{"formula": "intermetallic Rh₈Co", "sg": "I4/mmm", "xc": "PBEsol+DMFT", "remark": "not the ground state", "largest persistent d-electron local moment in the paramagnet [Bohr magnetons]": 0.710, "largest instantaneous d-shell moment m_inst [Bohr magnetons]": 1.686, "quasiparticle mass renormalization": 1.371}
{"formula": "intermetallic Hf₃Ru₄Fe", "sg": "P4/mmm", "case": "neutral missing Fe atom (VFe), 32-atom supercell", "xc": "PBEsol+DMFT", "largest persistent d-electron local moment in the paramagnet [Bohr magnetons]": 2.913, "largest instantaneous d-shell moment m_inst [Bohr magnetons]": 3.073}
{"formula": "V2ZnN", "sg": "R-3m", "case": "neutral Zn vacancy, 28-atom cell", "xc": "PBEsol+DMFT", "largest persistent d-electron local moment in the paramagnet [Bohr magnetons]": 0.215, "largest instantaneous d-shell moment m_inst [Bohr magnetons]": 1.877}
{"formula": "intermetallic HfMn₄In", "sg": "F4̄3m", "xc": "PBEsol+DMFT", "largest persistent d-electron local moment in the paramagnet [Bohr magnetons]": 2.892, "largest instantaneous d-shell moment m_inst [Bohr magnetons]": 3.261}
{"formula": "intermetallic NiCu₂", "sg": "P3̄m1", "case": "(101̄0) facet, thickness t = 10.8 Å", "xc": "PBEsol+DMFT", "largest persistent d-electron local moment in the paramagnet [Bohr magnetons]": 0.347, "largest instantaneous d-shell moment m_inst [Bohr magnetons]": 1.003, "quasiparticle mass renormalization": 1.961}
{"formula": "L21 MnCo₂Al", "case": "Pb replacing Mn (PbMn), doped with 25% lead", "xc": "PBEsol+DMFT", "largest persistent d-electron local moment in the paramagnet [Bohr magnetons]": 3.407, "largest instantaneous d-shell moment m_inst [Bohr magnetons]": 3.594}
{"formula": "niobium chromium ruthenium nitride Nb₂CrRuN₂", "sg": "P4mm", "case": "(1 1 0) facet, thickness t = 4.3 Å", "xc": "PBEsol+DMFT", "largest persistent d-electron local moment in the paramagnet [Bohr magnetons]": 0.846, "largest instantaneous d-shell moment m_inst [Bohr magnetons]": 2.258, "quasiparticle mass renormalization": 1.424}
{"formula": "manganese gold selenide MnAuSe₄", "sg": "P2/m", "case": "Br replacing Se (BrSe) (next to 2 Au and 1 Mn), doped with 25% bromine", "xc": "PBEsol+DMFT", "largest persistent d-electron local moment in the paramagnet [Bohr magnetons]": 2.450, "largest instantaneous d-shell moment m_inst [Bohr magnetons]": 2.852}
{"formula": "ZrMnFeP2", "sg": "I-4m2", "case": "Sc substituting for Zr, 1 in 5", "xc": "PBEsol+DMFT", "largest persistent d-electron local moment in the paramagnet [Bohr magnetons]": 0.214, "largest instantaneous d-shell moment m_inst [Bohr magnetons]": 1.815}
{"formula": "Co2B", "sg": "I4/mcm", "case": "P substituting for B, 25% P", "xc": "PBEsol+DMFT", "largest persistent d-electron local moment in the paramagnet [Bohr magnetons]": 0.415, "largest instantaneous d-shell moment m_inst [Bohr magnetons]": 1.469}
{"formula": "Co2Ga2Ge", "sg": "P-3m1", "case": "(10-10) surface, 3.4 Å film", "xc": "PBEsol+DMFT", "largest persistent d-electron local moment in the paramagnet [Bohr magnetons]": 0.353, "largest instantaneous d-shell moment m_inst [Bohr magnetons]": 1.438, "quasiparticle mass renormalization": 1.511}
{"formula": "cobalt aluminum silicide Co₂AlSi₂", "sg": "P3̄m1", "xc": "PBEsol+DMFT", "largest persistent d-electron local moment in the paramagnet [Bohr magnetons]": 0.044, "largest instantaneous d-shell moment m_inst [Bohr magnetons]": 1.285}
{"formula": "hafnium chromium boride Hf₂CrB₆", "sg": "P6/mmm", "case": "(101̄0) facet, thickness t = 13.8 Å", "xc": "PBEsol+DMFT", "largest persistent d-electron local moment in the paramagnet [Bohr magnetons]": 1.271, "largest instantaneous d-shell moment m_inst [Bohr magnetons]": 2.272, "quasiparticle mass renormalization": 2.568}
{"formula": "zirconium nickel antimonide Zr₂Ni₂Sb", "case": "slab cut parallel to the (100) plane, thickness: approx. 10 Å, indexing: ordered cell, substitution: Co for outermost Ni", "xc": "PBEsol+DMFT", "largest persistent d-electron local moment in the paramagnet [Bohr magnetons]": 0.184, "largest instantaneous d-shell moment m_inst [Bohr magnetons]": 1.445, "quasiparticle mass renormalization": 1.148}
{"formula": "Rb₂PdBr₂ClI", "sg": "Amm2", "xc": "PBEsol+DMFT", "largest persistent d-electron local moment in the paramagnet [Bohr magnetons]": 0.001, "largest instantaneous d-shell moment m_inst [Bohr magnetons]": 0.790}
{"formula": "intermetallic Fe₃Co₄", "sg": "R3̄m", "case": "neutral missing Fe atom (VFe) (next to 8 Co), 28-atom supercell", "xc": "PBEsol+DMFT", "largest persistent d-electron local moment in the paramagnet [Bohr magnetons]": 2.247, "largest instantaneous d-shell moment m_inst [Bohr magnetons]": 2.588}
{"formula": "magnesium manganese selenide Mg₂₅Mn₂Se₂₇", "sg": "R3m", "case": "dopants on mutually distant sites", "xc": "PBEsol+DMFT", "largest persistent d-electron local moment in the paramagnet [Bohr magnetons]": 4.837, "largest instantaneous d-shell moment m_inst [Bohr magnetons]": 4.854}
{"formula": "titanium tungsten platinum silicide TiWPt₂Si₄", "sg": "P4/mmm", "xc": "PBEsol+DMFT", "largest persistent d-electron local moment in the paramagnet [Bohr magnetons]": 0.139, "largest instantaneous d-shell moment m_inst [Bohr magnetons]": 1.635}
{"formula": "manganese aluminum", "sg": "Pm3̄m", "xc": "PBEsol+DMFT", "largest persistent d-electron local moment in the paramagnet [Bohr magnetons]": 2.498, "largest instantaneous d-shell moment m_inst [Bohr magnetons]": 2.922}
{"formula": "intermetallic Rh₃Co₇", "sg": "P6̄m2", "xc": "PBEsol+DMFT", "largest persistent d-electron local moment in the paramagnet [Bohr magnetons]": 0.846, "largest instantaneous d-shell moment m_inst [Bohr magnetons]": 1.665}
{"formula": "cadmium indium oxide", "sg": "I4₁/amd", "case": "Nb replacing In (NbIn), 1 out of 8", "xc": "PBEsol+DMFT", "largest persistent d-electron local moment in the paramagnet [Bohr magnetons]": 0.949, "largest instantaneous d-shell moment m_inst [Bohr magnetons]": 1.516}
{"formula": "intermetallic CoPdNi₄", "sg": "C2/m", "xc": "PBEsol+DMFT", "largest persistent d-electron local moment in the paramagnet [Bohr magnetons]": 1.503, "largest instantaneous d-shell moment m_inst [Bohr magnetons]": 1.840, "quasiparticle mass renormalization": 2.983}
{"formula": "α-technetium(III) chloride", "xc": "PBEsol+DMFT", "largest persistent d-electron local moment in the paramagnet [Bohr magnetons]": 0.012, "largest instantaneous d-shell moment m_inst [Bohr magnetons]": 1.744}
{"formula": "molybdenum tungsten aluminum oxide Mo₂WAl₃O₁₂", "sg": "C2/m", "xc": "PBEsol+DMFT", "largest persistent d-electron local moment in the paramagnet [Bohr magnetons]": 0.310, "largest instantaneous d-shell moment m_inst [Bohr magnetons]": 1.580, "quasiparticle mass renormalization": 1.483}